Simulation summary

We ran r²SCAN on intermetallic Nb4AuIn (space group Cmmm, orthorhombic) and found that its average Bader charge of Nb is 0.33 e, its average Bader charge of Au is -1.31 e and its average Bader charge of In is 0.00 e.

We ran r2SCAN+rVV10 on PtTe (platinum telluride) (space group P42/mmc, tetragonal) and found that its average Bader charge of Pt is -0.37 e and its average Bader charge of Te is 0.37 e.

We ran r2SCAN+rVV10 on SbBO3 (space group P-1, triclinic) and found that its average Bader charge of Sb is 2.04 e, its average Bader charge of B is 2.42 e and its average Bader charge of O is -1.49 e.

We ran r²SCAN on intermetallic VIr5Ga4 (space group P4/mmm, tetragonal) and found that its average Bader charge of V is 1.30 e, its average Bader charge of Ir is -0.95 e and its average Bader charge of Ga is 0.87 e.

When FeNi2GaN (iron nickel gallium nitride) (space group P4/mmm, tetragonal) is calculated with r²SCAN, the average Bader charge of Fe is 0.63 e, the average Bader charge of Ni is 0.26 e, the average Bader charge of Ga is 0.19 e and the average Bader charge of N is -1.33 e.

We ran r2SCAN+rVV10 on C13H17N5OS2Zn (space group P-1, triclinic) and found that its average Bader charge of Zn is 1.31 e, its average Bader charge of C is 0.33 e, its average Bader charge of O is -1.16 e, its average Bader charge of N is -1.34 e, its average Bader charge of H is 0.11 e and its average Bader charge of S is 0.19 e.

We ran r²SCAN on Cr4GaAl (space group P4/mmm) and found that its average Bader charge of Cr is 0.01 e, its average Bader charge of Ga is -0.49 e and its average Bader charge of Al is 0.45 e.

We ran r²SCAN on intermetallic Er2Co3Ga9 (space group Cmcm, orthorhombic) and found that its average Bader charge of Er is 1.50 e, its average Bader charge of Co is -0.56 e and its average Bader charge of Ga is -0.15 e.

When intermetallic CaPt2Al4 (space group Pnma, orthorhombic) is calculated with r²SCAN, the average Bader charge of Ca is 1.32 e, the average Bader charge of Pt is -3.77 e and the average Bader charge of Al is 1.56 e.

We ran r²SCAN on Ti2Pd4Zn3 (space group C2/m) and found that its average Bader charge of Ti is 1.48 e, its average Bader charge of Pd is -0.82 e and its average Bader charge of Zn is 0.11 e.

When Ti4AuC2Sb (space group P-6m2, hexagonal) is calculated with r²SCAN, the average Bader charge of Ti is 1.55 e, the average Bader charge of Au is -1.15 e, the average Bader charge of C is -2.08 e and the average Bader charge of Sb is -0.89 e.

We ran r²SCAN on K2SrCr2O8 (potassium strontium chromium oxide) (space group R-3m, rhombohedral) and found that its average Bader charge of K is 0.88 e, its average Bader charge of Sr is 1.71 e, its average Bader charge of Cr is 2.18 e and its average Bader charge of O is -0.98 e.

When Zr4Zn2C (zirconium zinc carbide) (space group Fd-3m, cubic) is calculated with r²SCAN, the average Bader charge of Zr is 1.17 e, the average Bader charge of Zn is -1.24 e and the average Bader charge of C is -2.18 e.

When C12H8Cl2N2O5 (space group P-1, triclinic) is calculated with r2SCAN+rVV10, the average Bader charge of C is 0.34 e, the average Bader charge of H is 0.25 e, the average Bader charge of O is -0.93 e, the average Bader charge of N is -0.48 e and the average Bader charge of Cl is -0.20 e.

We ran r²SCAN on La2Ga5Al (space group Amm2) and found that its average Bader charge of La is 1.38 e, its average Bader charge of Ga is -0.61 e and its average Bader charge of Al is 0.30 e.

When KTl2NbS4 (space group Pmn21) is calculated with r2SCAN+rVV10, the average Bader charge of K is 0.84 e, the average Bader charge of Tl is 0.61 e, the average Bader charge of Nb is 1.93 e and the average Bader charge of S is -1.00 e.

We ran r²SCAN on intermetallic Ca2Rh4InGa3 (space group P-4m2, tetragonal) and found that its average Bader charge of Ca is 1.45 e, its average Bader charge of Rh is -0.99 e, its average Bader charge of In is 0.38 e and its average Bader charge of Ga is 0.23 e.

We ran r2SCAN+U on Mn5(HPO4)2(PO4)2·4H2O (space group C2/c, monoclinic) and found that its average Bader charge of Mn is 1.61 e, its average Bader charge of H is 0.64 e, its average Bader charge of P is 3.87 e and its average Bader charge of O is -1.50 e.

When PrFe4P12 (space group Im-3) is calculated with r²SCAN, the average Bader charge of Pr is 1.71 e, the average Bader charge of Fe is 0.28 e and the average Bader charge of P is -0.24 e.

When intermetallic Ti3Nb2Co2 (space group C2/m, monoclinic) is calculated with r²SCAN, the average Bader charge of Ti is 1.04 e, the average Bader charge of Nb is 0.10 e and the average Bader charge of Co is -1.66 e.

We ran r²SCAN on KCu2VS4 (potassium copper vanadium sulfide) (space group Ama2, orthorhombic) and found that its average Bader charge of K is 0.87 e, its average Bader charge of Cu is 0.52 e, its average Bader charge of V is 1.52 e and its average Bader charge of S is -0.86 e.

When TlTaTeO6 (space group P312, trigonal) is calculated with r²SCAN, the average Bader charge of Tl is 0.88 e, the average Bader charge of Ta is 3.01 e, the average Bader charge of Te is 3.42 e and the average Bader charge of O is -1.22 e.

When Sc6BTe5 (space group C2/m, monoclinic) is calculated with r²SCAN, the average Bader charge of Sc is 1.55 e, the average Bader charge of B is -2.57 e and the average Bader charge of Te is -1.35 e.

When Ca8Zn2P (calcium zinc phosphide) (space group C2/m, monoclinic) is calculated with r²SCAN, the average Bader charge of Ca is 0.99 e, the average Bader charge of Zn is -2.62 e and the average Bader charge of P is -2.28 e.

When intermetallic Ni7Sn3 (space group C2/m, monoclinic) is calculated with r²SCAN, the average Bader charge of Ni is -0.20 e and the average Bader charge of Sn is 0.48 e.

We ran r2SCAN+U on EuCrAmSnO6 (space group F-43m, cubic) and found that its average Bader charge of Eu is 1.81 e, its average Bader charge of Cr is 1.90 e, its average Bader charge of Am is 1.94 e, its average Bader charge of Sn is 2.62 e and its average Bader charge of O is -1.38 e.

When Ba2GeTe4 (space group Ama2) is calculated with r2SCAN+rVV10, the average Bader charge of Ba is 1.42 e, the average Bader charge of Ge is 0.44 e and the average Bader charge of Te is -0.82 e.

When Pt12Cu3Ga (space group P4/mmm) is calculated with r²SCAN, the average Bader charge of Pt is -0.21 e, the average Bader charge of Cu is 0.51 e and the average Bader charge of Ga is 1.03 e.

When hureaulite-type Co5(HPO4)2(PO4)2·4H2O is calculated with r2SCAN+U, the average Bader charge of Co is 1.49 e, the average Bader charge of H is 0.65 e, the average Bader charge of P is 3.88 e and the average Bader charge of O is -1.47 e.

We ran r²SCAN on intermetallic BaSrCa2 (space group Cm, monoclinic) and found that its average Bader charge of Ba is 0.48 e, its average Bader charge of Sr is 0.61 e and its average Bader charge of Ca is -0.55 e.

When Sr2AgZn (space group Fm-3m) is calculated with r²SCAN, the average Bader charge of Sr is 1.26 e, the average Bader charge of Ag is -1.36 e and the average Bader charge of Zn is -1.15 e.

When chalcopyrite silver aluminum telluride is calculated with r2SCAN+rVV10, the average Bader charge of Ag is 0.16 e, the average Bader charge of Al is 2.00 e and the average Bader charge of Te is -1.08 e.